Calculated properties

Calculations on Ca$_{3}$Zr$_{2}$O$_{7}$ (space group Cmc2$_{1}$, #36) with r2SCAN yield a magnetic moment per atom of 0.00 μ_B/atom.
With r2SCAN, we obtain for Ni$_{3}$Pt$_{8}$Cu (space group C2/m, #12) a magnetic moment per atom of 0.43 μ_B/atom.
Calculations on BaSr$_{3}$Cu$_{12}$O$_{16}$ (space group Immm, #71) with HSE06 (remark: the magnetic order is undecided) yield a magnetic moment per atom of 0.00 μ_B/atom.
Calculations on PtAuSe4 (space group P2/m) with r2SCAN+D4 yield a magnetic moment per atom of 0.00 μ_B/atom.
Calculations on Rb$_{15}$Ag$_{8}$Tb$_{8}$CuCl$_{48}$ (space group Fmm2, #42) with r2SCAN+rVV10 (remark: 4f moments left out) yield a magnetic moment per atom of 0.00 μ_B/atom.
With r2SCAN+rVV10, we obtain for GeSi$_{7}$C$_{8}$ (space group F$\bar{4}$3m, #216) a magnetic moment per atom of 0.00 μ_B/atom.
Calculations on ZrNb$_{7}$In$_{20}$ (space group Cmcm, #63) with r2SCAN yield a magnetic moment per atom of 0.00 μ_B/atom.
With r2SCAN, we obtain for Cs$_{2}$KCu$_{44}$Ag$_{6}$ (space group P$\bar{3}$m1, #164) a magnetic moment per atom of 0.00 μ_B/atom.
Calculations on NiPb (space group P4/nmm, #129) with r2SCAN (remark: the magnetic order is undecided) yield a magnetic moment per atom of 0.00 μ_B/atom.
Calculations on Ba$_{2}$SF$_{2}$ (space group P$\bar{3}$m1, #164) with r2SCAN+rVV10 yield a magnetic moment per atom of 0.00 μ_B/atom.
With r2SCAN+rVV10, we obtain for InGa$_{3}$N$_{4}$ (space group Cm, #8) a magnetic moment per atom of 0.00 μ_B/atom.
With r2SCAN, we obtain for Sr$_{3}$Nb$_{4}$O$_{12}$ (space group Im$\bar{3}$, #204) a magnetic moment per atom of 0.00 μ_B/atom.
Calculations on RbBa$_{2}$PO$_{3}$NF (space group P2$_{1}$/c, #14) with r2SCAN yield a magnetic moment per atom of 0.00 μ_B/atom.
With r2SCAN+U, we obtain for V$_{13}$O$_{33}$ (space group Cm, #8) (remark: the magnetic order is undecided) a magnetic moment per atom of 0.02 μ_B/atom.
With r2SCAN, we obtain for Ba$_{2}$Ru$_{3}$Ga$_{8}$ (space group Cmmm, #65) a magnetic moment per atom of 0.00 μ_B/atom.
Calculations on Rh$_{2}$InSn$_{2}$ (space group P$\bar{3}$m1, #164) with r2SCAN yield a magnetic moment per atom of 0.00 μ_B/atom.
With r2SCAN, we obtain for Co4Ru2OsGa5 (space group P4/mmm) a magnetic moment per atom of 0.00 μ_B/atom.
With r2SCAN, we obtain for FeRuP (space group P-62m) a magnetic moment per atom of 1.01 μ_B/atom.
With r2SCAN, we obtain for NiRuGa$_{2}$ (space group P4/mmm, #123) a magnetic moment per atom of 0.00 μ_B/atom.
With r2SCAN, we obtain for YFe11Ge (space group P4/nmm) a magnetic moment per atom of 2.22 μ_B/atom.
With r2SCAN, we obtain for KGd(CO$_{3}$)$_{2}$ (space group C2/c, #15) (remark: the magnetic order is undecided) a magnetic moment per atom of 0.00 μ_B/atom.
With r2SCAN, we obtain for Cd$_{2}$GaAlAs$_{2}$S$_{2}$ (space group P2$_{1}$, #4) a magnetic moment per atom of 0.00 μ_B/atom.
With r2SCAN, we obtain for CaAgSnSbO6 (space group R-3) a magnetic moment per atom of 0.00 μ_B/atom.
With HSE06+D3, we obtain for AuInS$_{2}$ (space group P4$_{2}$/m, #84) a magnetic moment per atom of 0.00 μ_B/atom.